HSE06 on r²SCAN geometries predicts that an O atom (bonded to 3 In and 1 Ga; 3.65 Å from the defect) at an O vacancy (charge +2; the missing O was bonded to 4 In; nearest metals In at 2.1 Å, In at 2.2 Å, In at 2.5 Å, In at 2.7 Å and In at 3.0 Å) in amorphous oxide with a metal composition of In:Ga:Zn = 10:1:1 (remark: such values missed their lab check; a learned potential made the glass; includes a lasting rearrangement of the glass) has a ¹⁷O C_Q of 2.09 MHz. r²SCAN predicts that an O atom (bonded to 2 In, 1 Ga and 1 Zn at 1.94 to 2.38 Å) in amorphous oxide with a metal composition of In:Ga:Zn = 1:2:1 (defect-free, quenched sample 7) (remark: such values missed their lab check; a learned potential made the glass) has a ¹⁷O C_Q of -1.81 MHz and an electric field gradient asymmetry parameter of 0.84. LAK on r²SCAN geometries gives an O atom (bonded to 2 In and 1 Ga; 2.59 Å from the defect) at an O vacancy holding one H (charge +1; as H on metal; the missing O was bonded to 3 In and 1 Ga; nearest metals In at 2.0 Å, In at 2.4 Å, Ga at 2.5 Å, In at 2.6 Å and In at 2.8 Å) in amorphous ternary oxide containing indium and gallium in a mole ratio of 3 to 1 (remark: such values missed their lab check; a learned potential made the glass; includes a lasting rearrangement of the glass) a ¹⁷O C_Q of 4.83 MHz. LAK on r²SCAN geometries gives an O atom (bonded to 1 In and 2 Ga; 2.61 Å from the defect) at an O vacancy with one H 3.1 Å away (charge -1; as H on metal; the missing O was bonded to 1 In, 2 Ga and 1 Zn; the metals nearest to the vacant site are Zn at 1.6 Å, In at 2.0 Å, Ga at 2.3 Å, In at 3.2 Å and Ga at 3.4 Å) in amorphous InGaZnO4 of low density (5.24 g/cm³) (remark: such values missed their lab check; a learned potential made the glass; it may ionize in a larger cell; metals trap two of the electrons, and in HSE06 such forms are almost never as stable as charge +1; the sign means little, as η is near 1) a ¹⁷O C_Q of -4.30 MHz. HSE06 on r²SCAN geometries predicts that an O atom (bonded to 2 In and 2 Zn; 3.40 Å from the defect) at interstitial H (charge -1; as H on metal; nearest metals In at 1.8 Å, Ga at 2.2 Å, Ga at 2.5 Å, Ga at 2.7 Å and In at 2.8 Å) in amorphous oxide with a metal composition of In:Ga:Zn = 1:4:1 (remark: such values missed their lab check; a learned potential made the glass; usually not the lowest form at this charge; includes a lasting rearrangement of the glass) has a ¹⁷O C_Q of 2.94 MHz. HSE06 on r²SCAN geometries gives an O atom (bonded to 3 In; 2.73 Å from the defect) at an O vacancy with one H 2.6 Å away (charge -1; as H on metal; the missing O was bonded to 3 In; the metals nearest to the vacant site are In at 1.7 Å, In at 1.8 Å, In at 2.3 Å, In at 3.1 Å and Ga at 3.4 Å) in amorphous oxide with a metal composition of In:Ga:Zn = 2:1:1 (remark: such values missed their lab check; a learned potential made the glass; it may ionize in a larger cell; metals trap two of the electrons, and in HSE06 such forms are almost never as stable as charge +1) a ¹⁷O C_Q of 2.85 MHz. LAK on r²SCAN geometries gives an O atom (bonded to 2 In and 2 Zn; 3.70 Å from the defect) at interstitial H (charge +1; as a hydroxyl; nearest metals In at 2.6 Å, In at 2.6 Å, In at 2.7 Å, In at 2.7 Å and In at 2.8 Å) in amorphous oxide with a metal composition of In:Ga:Zn = 5:1:3 (remark: such values missed their lab check; a learned potential made the glass) a ¹⁷O C_Q of 2.86 MHz. HSE06 on r²SCAN geometries gives an O atom (bonded to 4 Zn; 3.80 Å from the defect) at interstitial H (charge +1; as a hydroxyl; nearest metals Ga at 2.4 Å, In at 2.5 Å, Zn at 2.6 Å, Zn at 2.7 Å and In at 3.2 Å) in amorphous In-Ga-Zn oxide (In:Ga:Zn = 2:1:3) (remark: such values missed their lab check; a learned potential made the glass; includes a lasting rearrangement of the glass) a ¹⁷O C_Q of -1.61 MHz. HSE06 on r²SCAN geometries predicts that an O atom (bonded to 1 In and 2 Ga; 3.82 Å from the defect) at interstitial H (charge +1; as a hydroxyl; nearest metals Ga at 2.5 Å, Ga at 2.5 Å, Zn at 2.6 Å, In at 2.7 Å and In at 2.7 Å) in amorphous In-Ga-Zn oxide (In:Ga:Zn = 2:1:2) (remark: such values missed their lab check; a learned potential made the glass; includes a lasting rearrangement of the glass) has a ¹⁷O C_Q of 5.53 MHz. HSE06 on r²SCAN geometries predicts that an O atom (bonded to 1 In, 1 Ga and 1 Zn; to 1 In, 1 Ga and 2 Zn without the defect; 2.80 Å from the defect) at an O vacancy (charge 0; the missing O was bonded to 1 In, 2 Ga and 1 Zn; nearest metals In at 1.6 Å, Ga at 1.6 Å, Ga at 2.7 Å, Zn at 3.1 Å and Ga at 3.2 Å) in amorphous In-Ga-Zn oxide (In:Ga:Zn = 3:2:1) (remark: such values missed their lab check; a learned potential made the glass; the structure isn't a minimum in HSE06) has a ¹⁷O C_Q of 5.14 MHz. r²SCAN predicts that an O atom (bonded to 5 Zn; 2.80 Å from the defect) at an O vacancy with one H 2.9 Å away (charge -1; as H on metal; the missing O was bonded to 4 Zn; the metals nearest to the vacant site are Zn at 1.5 Å, Zn at 1.6 Å, Zn at 1.8 Å, Zn at 2.3 Å and Zn at 3.2 Å) in amorphous In-Zn oxide (In:Zn = 1:2) (remark: such values missed their lab check; a learned potential made the glass; it may ionize in a larger cell; metals trap two of the electrons, and in HSE06 such forms are almost never as stable as charge +1) has a ¹⁷O C_Q of -1.77 MHz and an electric field gradient asymmetry parameter of 0.58. r²SCAN gives an O atom (bonded to 4 Ga at 1.90 to 2.13 Å) in amorphous In-Ga oxide (In:Ga = 1:5) (defect-free, quenched sample 5) (remark: such values missed their lab check; a learned potential made the glass) a ¹⁷O C_Q of -2.80 MHz and an electric field gradient asymmetry parameter of 0.72. HSE06 on r²SCAN geometries predicts that an O atom (bonded to 4 Zn; 3.84 Å from the defect) at an O vacancy (charge +2; the missing O was bonded to 1 In and 3 Zn; nearest metals Zn at 2.2 Å, Zn at 2.2 Å, In at 2.6 Å, Zn at 2.6 Å and Zn at 3.5 Å) in amorphous ternary oxide containing indium and zinc in a mole ratio of 1 to 3 (remark: such values missed their lab check; a learned potential made the glass) has a ¹⁷O C_Q of -1.42 MHz. LAK on r²SCAN geometries predicts that an O atom (bonded to 2 Ga and 1 Zn; to 3 Ga and 1 Zn without the defect; 2.64 Å from the defect) at an O vacancy (charge +2; the missing O was bonded to 2 Ga and 2 Zn; nearest metals Ga at 2.2 Å, Zn at 2.4 Å, Ga at 2.4 Å, Zn at 2.7 Å and Zn at 2.8 Å) in amorphous ternary oxide containing gallium and zinc in a mole ratio of 2 to 1 (remark: such values missed their lab check; a learned potential made the glass) has a ¹⁷O C_Q of 5.12 MHz. HSE06 on r²SCAN geometries predicts that an O atom (bonded to 3 In and 1 Zn at 1.98 to 2.19 Å) in amorphous In-Zn oxide (In:Zn = 2:1) (defect-free, quenched sample 6) (remark: such values missed their lab check; a learned potential made the glass) has a ¹⁷O C_Q of 3.83 MHz. HSE06 on r²SCAN geometries gives an O atom (bonded to 3 Ga; 2.10 Å from the defect) at interstitial H (charge -1; as a hydroxyl; nearest metals Ga at 2.4 Å, Ga at 2.5 Å, Ga at 2.8 Å, Ga at 3.0 Å and Ga at 3.0 Å) in Ga2O3 in the amorphous state (remark: such values missed their lab check; a learned potential made the glass; metals trap two of the electrons; includes a lasting rearrangement of the glass) a ¹⁷O C_Q of 5.39 MHz. r²SCAN predicts that an O atom (bonded to 2 In and 1 Ga; 3.08 Å from the defect) at an O vacancy holding one H (charge +1; as H on metal; the missing O was bonded to 1 In and 2 Ga; nearest metals Ga at 1.7 Å, In at 2.2 Å, Ga at 2.4 Å, In at 3.2 Å and Ga at 3.6 Å) in amorphous ternary oxide containing indium and gallium in a mole ratio of 1 to 2 (remark: such values missed their lab check; a learned potential made the glass) has a ¹⁷O C_Q of 5.08 MHz and an electric field gradient asymmetry parameter of 0.74. LAK on r²SCAN geometries predicts that an O atom (bonded to 1 In and 3 Zn; 3.56 Å from the defect) at an O vacancy holding one H (charge -1; as H on metal; the missing O was bonded to 1 In and 3 Zn; nearest metals Zn at 1.6 Å, Zn at 1.9 Å, In at 2.1 Å, Zn at 2.5 Å and Zn at 3.1 Å) in amorphous In-Zn oxide (In:Zn = 1:5) (remark: such values missed their lab check; a learned potential made the glass; it may ionize in a larger cell; metals trap two of the electrons, and in HSE06 such forms are almost never as stable as charge +1; the sign means little, as η is near 1) has a ¹⁷O C_Q of -3.90 MHz. HSE06 on r²SCAN geometries gives an O atom (bonded to 1 In and 3 Zn at 1.90 to 2.06 Å) in amorphous In-Ga-Zn oxide (In:Ga:Zn = 1:1:4) (defect-free, quenched sample 6) (remark: such values missed their lab check; a learned potential made the glass) a ¹⁷O C_Q of 1.91 MHz. LAK on r²SCAN geometries predicts that an O atom (bonded to 1 In, 1 Ga and 1 Zn; 3.69 Å from the defect) at interstitial H (charge -1; as H on metal; nearest metals Zn at 1.6 Å, Zn at 1.7 Å, In at 3.1 Å, In at 3.4 Å and Zn at 3.4 Å) in amorphous oxide with a metal composition of In:Ga:Zn = 5:1:6 (remark: such values missed their lab check; a learned potential made the glass; usually not the lowest form at this charge; includes a lasting rearrangement of the glass) has a ¹⁷O C_Q of 3.91 MHz. r²SCAN predicts that an O atom (bonded to 1 In and 2 Ga at 1.85 to 2.14 Å) in amorphous oxide with a metal composition of In:Ga:Zn = 2:3:1 (defect-free, quenched sample 7) (remark: such values missed their lab check; a learned potential made the glass) has a ¹⁷O C_Q of 5.46 MHz and an electric field gradient asymmetry parameter of 0.32. r²SCAN gives an O atom (bonded to 4 Zn at 1.92 to 2.32 Å) in amorphous oxide with a metal composition of In:Ga:Zn = 1:3:6 (defect-free, quenched sample 8) (remark: such values missed their lab check; a learned potential made the glass) a ¹⁷O C_Q of 2.41 MHz and an electric field gradient asymmetry parameter of 0.77. r²SCAN predicts that an O atom (bonded to 1 Ga and 2 Zn; 3.94 Å from the defect) at interstitial H (charge -1; as a hydroxyl; nearest metals Ga at 2.3 Å, Zn at 2.6 Å, Zn at 2.7 Å, Ga at 2.7 Å and Ga at 3.4 Å) in amorphous Ga-Zn oxide (Ga:Zn = 1:5) (remark: such values missed their lab check; a learned potential made the glass; metals trap two of the electrons, and in HSE06 such forms are almost never as stable as charge +1) has a ¹⁷O C_Q of 4.64 MHz and an electric field gradient asymmetry parameter of 0.31. HSE06 on r²SCAN geometries predicts that an O atom (bonded to 1 In and 3 Zn; 3.11 Å from the defect) at an O vacancy holding two H (charge +2; as one H on metal and a hydroxyl; the missing O was bonded to 1 In, 1 Ga and 2 Zn; nearest metals Zn at 2.0 Å, Zn at 2.0 Å, In at 2.2 Å, Ga at 2.4 Å and Zn at 3.4 Å) in amorphous oxide with a metal composition of In:Ga:Zn = 1:1:2 (remark: such values missed their lab check; a learned potential made the glass) has a ¹⁷O C_Q of 4.35 MHz.